interstitial oxygen in amorphous InGaZnO₄ quenched at 3 K/ps (Fermi energy at the conduction band edge, ½O₂ reference, site relaxing to an O–O peroxide dimer in the 0 charge state, with Ga at 2.02 Å and In at 2.22 Å on one end, two In at 2.16 and 2.24 Å on the other) was studied in HSE06 (remark: a learned potential made the glass; not checked against measurements, and a related check on crystals missed; one site in one model), where its ΔEf (charge 0) equals 1.29 eV and its ΔEf (charge -2) equals -0.76 eV.
a Si vacancy near the interface of pseudomorphic Si0.5Ge0.5 on Si(001) (2.1 Å into the Si0.5Ge0.5 from interface 1, at a site bonded to 2 Ge + 2 Si, Fermi level at the VBM of Si0.5Ge0.5, against Si) was studied in HISS (remark: one site in one model; a nearby site is lower; a lower state of another sort isn't counted; not checked against measurements), where its ΔEf, charge state 0 equals 3.99 eV.
the CCHCHCCHC/Ir(111) adsorption system was studied in RPBE//rev-vdW-DF2 (remark: the same calculation in rev-vdW-DF2 missed its lab check), where its formation energy relative to CH₄(g) and H₂(g) equals 7.81 eV.
SiF₂I adsorbed on the (010) surface of NiSi with mixed Ni/Si termination (lattice parameters b < a < c) was studied in RPBE//rev-vdW-DF2 (remark: the same calculation in rev-vdW-DF2 missed its lab check), where its formation energy referenced to gas-phase HF, SiH₄, HI and H₂ equals -3.20 eV.
CHCHCH adsorbed on Si-terminated NiSi2(111) was studied in RPBE//rev-vdW-DF2 (remark: the same calculation in rev-vdW-DF2 missed its lab check), where its formation energy relative to CH₄(g) and H₂(g) equals 4.20 eV.
Within optB88-vdW//rev-vdW-DF2, Al(Me-amd)(C2H5) adsorbed on Al/Rh-terminated RhAl(110) (Me-amd: N,N'-dimethylacetamidinate) (remark: the same calculation in rev-vdW-DF2 missed its lab check) is found to have an E_f (vs. Al(s), CH₄(g), NH₃(g), H₂(g)) of 2.41 eV.
CH3C(C)CH2 adsorbed on Ru(10-11) was studied in RPBE//rev-vdW-DF2 (remark: the same calculation in rev-vdW-DF2 missed its lab check), where its formation energy relative to CH₄(g) and H₂(g) equals 3.80 eV.
adsorbed AlClI on the Al-terminated γ-TiAl(110) surface was studied in RPBE//rev-vdW-DF2 (remark: the same calculation in rev-vdW-DF2 missed its lab check), where its E_f (vs. Al(s), HCl(g), HI(g), H₂(g)) equals -2.96 eV.
Within RPBE//rev-vdW-DF2, CHCC adsorbed on Rh(211) (remark: the same calculation in rev-vdW-DF2 missed its lab check) is found to have a formation energy relative to CH₄(g) and H₂(g) of 4.40 eV.
C on Si's site near the interface of nitrided SiO2 on the polar faces of 4H-SiC (5.8 Å into the 4H-SiC from interface 1, the Si face, (0001), of 4H-SiC against nitrided SiO2, at a site bonded to 4 C, Fermi level at the VBM of 4H-SiC, against graphite and Si) was studied in HSE06 (remark: one site in one model; not checked against measurements), where its ΔEf, charge state +2 equals 4.05 eV, its ΔEf, charge state +1 equals 3.68 eV, its ΔEf, charge state 0 equals 3.58 eV, its ΔEf, charge state -1 equals 7.06 eV and its ΔEf, charge state -2 equals 10.38 eV.
Within PBEsol on r2SCAN geometries, a neutral C vacancy in WC (P-6m2) (remark: not checked against measurements) is found to have a formation energy relative to diamond of 2.66 eV.
Within rev-vdW-DF2, Al(CH₃CH(CH₂)CH₃) on the Al/Ni-terminated NiAl(110) surface (remark: this method missed its lab check) is found to have a reaction energy of formation from solid aluminum, gaseous CH₄ and gaseous H₂ of 1.49 eV.